Calculated properties

Formula  Space group  System  Method  Remark  Result
ordered GaSb0.25P0.75  P-43m, No. 215  -  HSE06  -  density 4.582 g/cm^3; average nearest-neighbor distance ⟨d_NN⟩ 2.422 Å; cell parameter a 5.634 Å; average nearest-neighbor distance around P (CN = 4) 2.403 Å; average nearest-neighbor distance around Sb (CN = 4) 2.559 Å
LiAgTa2Se6  R3  -  MACE-MPA-0 (machine-learned potential)  -  c11 57.00 GPa; c12 45.24 GPa; c13 33.85 GPa; c33 72.72 GPa; c44 0.23 GPa
Sc2SSeTe  P2_1/m, No. 11  -  HSE06+D3(BJ)  -  electron band mass 0.67 m₀
Sc2GeSb2Te7  P-3m1, No. 164  +1% biaxial strain in the (0001) plane  LDA  doubtful: the gap is so narrow that the bands may be crossed or inverted  computed electronic band gap 0.11 eV
SnAu2Cd  Fm-3m, No. 225  -  HISS+SOC  -  lowest zone-centre optic mode frequency (negative when imaginary) 53.29 cm^-1
HfZn2O4  C2/m, No. 12  -0.5% biaxial strain in the (010) plane  PBEsol  -  strain energy per atom 0.462 meV atom⁻¹; mean in-plane normal stress in the tension-positive convention -1.167 GPa
Ca2AsPS6  R3, No. 146  +0.5% biaxial strain in the (0001) plane  HSE12  -  computed minimum direct energy gap 3.866 eV
SnZrHfS6  R3, No. 146  on the lattice of HfTiSnS6  r2SCAN+D3(BJ)  -  lowest zone-centre optic mode frequency (negative when imaginary) 51.16 cm^-1